Computed values

Task: estimate the DFT-r2SCAN result for the strontium gallium sulfide SrGa2S4 in Cccm (at 300 K).
Answer: intragranular κ_lat along the a axis (grain size 100 nm) 4.6 W/(m·K), intragrain lattice thermal conductivity along b for a grain size of 100 nm 1.7 W/(m·K) and lattice thermal conductivity along the c axis within a single 100 nm grain 1.6 W/(m·K)

Q: What does r2SCAN+rVV10 give for As1 B1 Ba3 S7 in Pnma (at 300 K)?
A: The intragranular κ_lat along the a axis (grain size 100 nm) is 0.42 W/(m·K), the intragrain lattice thermal conductivity along b for a grain size of 100 nm is 0.61 W/(m·K) and the lattice thermal conductivity along the c axis within a single 100 nm grain is 0.43 W/(m·K).